Computed values

half-Heusler ZrRuTe was studied in r2SCAN+rVV10, where its formation energy ΔEcp relative to the most competing phases equals -61 meV atom⁻¹.